compound  space group  functional  g(E_F) [per eV per atom]
orthorhombic MgPd6Ga  Cmmm  r²SCAN  0.56
Ta2NbFe3  P4/mmm  r²SCAN  0.67
orthorhombic Ca2YPt3  Cmmm  r²SCAN  0.38
Zr2MnZn  P4/mmm  r²SCAN  0.74
tetragonal Sn5SbTe4  I4/mmm  r²SCAN+rVV10  0.24
rhombohedral Ti2CBi  R-3m  r²SCAN  0.69
Y5MgIn6  Immm  r²SCAN  0.56
monoclinic Y2CF  P2/m  r²SCAN  0.12